DFT results

Formula, Symmetry, Case, Functional, Result
skutterudite-type nickel triphosphide, -, -, derived from the RPA on formation and cohesion (on r²SCAN's orbitals), RPA formation energy of the compound per P atom -0.35 eV
CaY₂O₂, "I4/mmm, #139", -, r2SCAN meta-GGA, modulus of rigidity (G) 24 GPa; Young modulus 62 GPa
CaSiTeO₆, "P312, #149", -, SCAN, calculated lowest direct bandgap 4.50 eV
LaRhIn, "P-62m, #189", non-spin-polarized, r2SCAN meta-GGA, calculated density 8.49 g cm⁻³; E_coh per atom 4.73 eV per atom; Fermi-level density of states 0.777 per eV per atom